beta-Si3N4, Hg atom occupying a Si lattice site, total spin moment of 1 μB in the -3 charge state and 0 μB in the -4 charge state
functional: DD-r²SCAN
remark: it has rearranged away from the named sites; one charge is never the lowest (negative U); an unsure charge correction; such values missed their lab check
reorganization energy in charge state -3, from the optimized geometry of charge state -4: 1.01 eV
Huang–Rhys factor for lattice relaxation after the charge-state change -4 → -3, evaluated in charge state -3: 44
ħω_eff, charge state q = -3, along the -3/-4 configuration coordinate: 19 meV
reorganization energy in charge state -4, from the optimized geometry of charge state -3: 1.04 eV
Huang–Rhys factor for lattice relaxation after the charge-state change -3 → -4, evaluated in charge state -4: 45
ħω_eff, charge state q = -4, along the -3/-4 configuration coordinate: 19 meV

monoclinic HfO2, interstitial Ta, total spin moment of 1 μB in the -2 charge state and 0 μB in the -3 charge state
functional: HSE06
remark: one charge is never the lowest (negative U); such values missed their lab check
reorganization energy in charge state -2, from the optimized geometry of charge state -3: 0.70 eV
Huang–Rhys factor for lattice relaxation after the charge-state change -3 → -2, evaluated in charge state -2: 30
ħω_eff, charge state q = -2, along the -2/-3 configuration coordinate: 16 meV
reorganization energy in charge state -3, from the optimized geometry of charge state -2: 0.90 eV
Huang–Rhys factor for lattice relaxation after the charge-state change -2 → -3, evaluated in charge state -3: 41
ħω_eff, charge state q = -3, along the -2/-3 configuration coordinate: 16 meV